Simulation summary

r2SCAN+rVV10 predicts that a Mo atom (in a molecule with no bond to the surface; bonded to 4 N) of intact adsorbed Mo(NMe2)4 on SiO2 (amorphous, 4.1 surface OH per nm²) (coverage 0.69 × 10¹⁴ cm⁻²) (remark: one small patch, and a learned potential made the glass; the surface is metastable, as it has a lower form; at best metastable, as a reacted form is lower) has a min. Mo-N bond distance of 1.91 Å, a maximum bond distance r_max(Mo–N) of 1.99 Å and a height above the topmost non-hydrogen atom of the adsorbate-free surface of 1.9 Å.